Calculated properties

Task: estimate the optB88-vdW on rev-vdW-DF2 geometries result for an ordered monolayer of the carboxylic acid C7H6O2 (R-COOH → RCOO* + ½ H2, R = phenyl) on adsorbate-free Cu(111) surface (4.55 molecules per nm², 2 per cell) (remark: not checked against measurements; noisy by about 0.05 eV).
Answer: work function Φ of the uncoated substrate 5.08 eV

Q: What does r²SCAN give for a Zr-vacancy complex in Au (gold) (in the lowest form on its migration path) (remark: the same calculation in PBEsol missed its lab check)?
A: The lowest principal elastic dipole moment (positive sign: defect expands the lattice) is -4.1 eV, the intermediate principal elastic dipole component (sign convention: positive = expansive) is -3.8 eV and the highest principal component of the elastic dipole tensor, P_max (positive for expansion of the host) is -3.8 eV.

Task: estimate the rev-vdW-DF2 result for the surface reaction cyclo[CCH(O)CH2CH2CCHCH2CH2](ads) → cyclo[CCH(O)CH2CH2CCHCH2CH](ads) + H(ads) on Ir(111) (remark: not checked against measurements).
Answer: ΔE_r (each adsorbed species calculated separately) -0.62 eV

Q: What does rev-vdW-DF2 give for Pd2N [Pnnm, #58] (remark: not checked against measurements; counts from a falsely ferromagnetic state of an element; has imaginary modes)?
A: The harmonic formation free energy at 200 °C relative to solid Pd and gaseous N2 at 1 bar is 0.655 eV per atom, the harmonic formation free energy at 300 °C relative to solid Pd and gaseous N2 at 1 bar is 0.672 eV per atom and the harmonic formation free energy at 400 °C relative to solid Pd and gaseous N2 at 1 bar is 0.689 eV per atom.